Computed values

Compound	Space group	Case	Theory	Remark	Result
amorphous HfO2 with 6.7 F atoms/nm²	-	surface Hf atom (bonded to 5 O and F, and to C of the adsorbate; 3.4 Å below the adsorbate-free surface's top heavy atom) beside intact adsorbed Ru(EtCp)2, adsorbed at an areal density of 0.84/nm²	r2SCAN on r2SCAN+rVV10 geometries	one small patch, and a learned potential made the glass; the surface is metastable, as it has a lower form	Bader charge on Hf in the ground state 2.62 e
Ge(001)-(2×1) with all other surface sites capped by H	-	reaction SiF4(g) → SiF3* + F* (dissociative adsorption) at the two atoms of one dimer (bare Ge and bare Ge), 2.56 nm² surface cell	r2SCAN+rVV10	this method missed its lab check on barriers	energy barrier measured from the adsorbed state 0.64 eV; transition-state energy relative to the separated reactants 0.34 eV; activation energy of the reverse reaction 0.99 eV; overall energy barrier (largest rise from any state to a later one) 0.64 eV
gaseous Ga(OH)(Me-amd)2	-	name: bis(N,N'-dimethylacetamidinato)(hydroxo)gallium	binary-encounter-Bethe (BEB) theory on G0W0 levels//ωB97X-D3(BJ)	not checked against measurements	total ionization cross section at an incident electron energy of 50 eV 34.6 Å²; total ionization cross section at an incident electron energy of 70 eV 36.9 Å²; total ionization cross section at an incident electron energy of 100 eV 36.2 Å²; total ionization cross section at an incident electron energy of 200 eV 29.3 Å²; total ionization cross section at an incident electron energy of 500 eV 17.7 Å²; total ionization cross section at an incident electron energy of 1000 eV 10.9 Å²
reactant complex of the gas-phase abstraction Ti(CH3)2Cp2 + OH → Ti(CH2)(CH3)Cp2 + H2O	-	doublet spin state	PBE0-D3(BJ)//ωB97X-D3(BJ)	not checked against measurements	enthalpy relative to the separated reactants at 298 K -13.1 kJ/mol
monoclinic zirconia	-	Co at the Zr position, charge -1, spin 2, about C1 symmetry, nucleus: O with 1 Co at 2.11 Å and 3 Zr at 2.15 to 2.27 Å, 2.11 Å from the atom with the most spin	HSE06 hybrid DFT	-	net p-electron spin within the atom's projector augmented-wave sphere 0.085 electrons
rhodium silicide	Pnma	Ru at the Si position, rich limits from the elemental reference phases or the onset of spontaneous vacancy formation, neglecting secondary compound phases	r2SCAN meta-GGA	not checked against measurements	solution energy of Ru under Rh-rich conditions, relative to bulk Ru 2.26 eV; solution energy of Ru under Si-rich conditions, relative to bulk Ru 3.96 eV
rhombohedral perovskite lanthanum aluminate	-	Gd at the Al position	HSE06 hybrid DFT	r2SCAN misplaces the host's 4f levels; the host's gap may be too narrow	charge-state transition level (+/0) referenced to the VBM 0.41 eV; charge-state transition level (+/0) under the CBM 5.07 eV
diffusion of the pair of substitutional Cl and a vacancy on Al sites along the coincidence interface of Al3Sc(111) with O-terminated α-quartz SiO2(0001)	-	3:4 coincidence cell, rotation angle 30°, SiO2 strained by 1.7% and 1.7%	DFT (PBEsol)	the same calculation in r2SCAN missed its lab check; an idealized interface; a lower structure may exist	ΔEm ([10-1]) 2.69 eV; ΔEm ([-12-1]) 2.69 eV; migration barrier along the easiest direction, referenced to bulk 1.18 eV; migration barrier in the easiest direction minus the bulk's, plus the segregation energy -3.07 eV